Computed values

r2SCAN meta-GGA run on a-InGaZnO4, Zn atom (bonded to 4 O; to 5 O without the defect; 2.59 Å from the defect) at an O vacancy holding one H (charge +1; as H on metal; the missing O was bonded to 1 In and 3 Zn; nearest metals Zn at 1.8 Å, Zn at 2.0 Å, In at 2.2 Å, Zn at 2.6 Å and Ga at 3.3 Å) (remark: not checked against measurements; a learned potential made the glass; without the cell's charged background, about 0.2 eV higher per unit of positive charge; with the core hole its sign may differ) finished: Zn 1s BE shift (initial state only) vs. mean Zn BE of the defect-free film = 0.40 eV, initial-state contribution to the Zn 1s binding energy shift, referenced to the same atom with no defect present = 0.42 eV
r²SCAN on r²SCAN+rVV10 geometries run on α-cristobalite SiO2(101) surface with 4.9 single silanol groups per nm², F atom (bonded to Ti; accepting an H bond from O; one of 4 alike) of intact adsorbed TiF4, 0.61 nm⁻² coverage finished: initial-state Bader charge of F (no core hole) = -0.67 e, q_Bader(F) with the core hole (hole charge included) = 0.03 e, core-hole-induced increase in the adsorbate's Bader electron count (overestimates CT) = 0.12, peak-to-peak variation of the initial-state fluorine 1s shift among like atoms = 0.21 eV
LAK run on stack of monoclinic HfO2(001) between Ti3AlC(001) electrodes, int. 2 (remark: one small model of the interface; the same calculation in HSE06 failed its lab check) finished: electron barrier height ΦB,n at the electrode/oxide interface = 0.70 eV
rev-vdW-DF2 run on elementary step CH2CCH2* + O* → CH2CCH* + OH* on Mo(321) (remark: this method missed its lab check) finished: activation energy relative to the separately adsorbed reactants = 1.13 eV
HSE06 on r²SCAN geometries run on MgO (space group Fm-3m), recoil event initiated on the oxygen sublattice, 6-fold coordinated by Mg, 184 atoms in the cell, 0 K, knock-on direction ≈3° from [111] and 53° from an outward bond vector, Mg atom 3.6 Å ahead and 0.2 Å off that line, one run with recoil energy 67.5 eV (remark: not checked against measurements) finished: trajectory's peak potential energy above that of the defect-free crystal = 47.81 eV
rev-vdW-DF2//r²SCAN+rVV10 run on GaMe3 adsorbed on fluorinated monoclinic HfO2(-111), with 18.3 F per nm², molecular adsorbate, areal density 0.76 nm⁻² (remark: not checked against measurements; the surface is metastable, as it has a lower form) finished: E_slab+ads − E_slab − E_ads,free = -0.43 eV
r²SCAN+rVV10 run on Ru (0001), bare, inhibitor layer of benzaldehyde (bound by benzaldehyde → C7H5O* + ½ H2), 1.57 nm² supercell (remark: this method missed its lab check on layers' densities and losses) finished: ΔE_rxn per added molecule, 0 → 0.6 nm⁻² = -3.29 eV, ΔE_rxn per added molecule, 0.6 → 1.3 nm⁻² = -3.29 eV, ΔE_rxn per added molecule, 1.3 → 1.9 nm⁻² = -3.22 eV, ΔE_rxn per added molecule, 1.9 → 2.5 nm⁻² = -1.44 eV, ΔE_rxn per added molecule, 2.5 → 3.2 nm⁻² = 0.05 eV
r²SCAN+rVV10 run on Cu (111), bare, reaction HBpin → B(pin)* + H* (HBpin = pinacolborane), 0.88 nm² supercell finished: transition-state Bader charge of the reacting B atom = 1.62 e, transition-state Bader charge of the reacting H atom = -0.24 e